{"compound": "Zr2N", "space_group": "P42/mnm", "method": "LAK", "DOS near EF (about ±0.2 eV) [states/eV per atom]": 0.423}
{"compound": "trigonal W5Nb4", "space_group": "#164", "method": "DFT (LDA)", "remark": "doubtful", "DOS near EF (about ±0.2 eV) [states/eV per atom]": 0.487}
{"compound": "PbSi3", "space_group": "C2/m", "system": "on the lattice of GeSi3", "method": "hybrid DFT (HSE06)", "DOS near EF (about ±0.2 eV) [states/eV per atom]": 0.066}
{"compound": "RuSn2", "space_group": "I4/mcm", "method": "r2SCAN+SOC", "DOS near EF (about ±0.2 eV) [states/eV per atom]": 0.610}
{"compound": "monoclinic RuMnAs4", "space_group": "#10", "method": "PBEsol+SOC", "DOS near EF (about ±0.2 eV) [states/eV per atom]": 0.314, "max. atomic spin moment ms [μB]": 1.085, "maximum absolute local orbital moment [μB]": 0.029}
{"compound": "hexagonal ZnSnSe2", "space_group": "#186", "system": "in the unit cell of SnZnS2", "method": "DFT (LDA)", "DOS near EF (about ±0.2 eV) [states/eV per atom]": 0.080}
{"compound": "orthorhombic IrRu5CrTi", "space_group": "#38", "method": "optB88-vdW", "DOS near EF (about ±0.2 eV) [states/eV per atom]": 1.085}
{"compound": "trigonal In3PSb2", "space_group": "#156", "method": "r2SCAN+SOC", "DOS near EF (about ±0.2 eV) [states/eV per atom]": 0.030}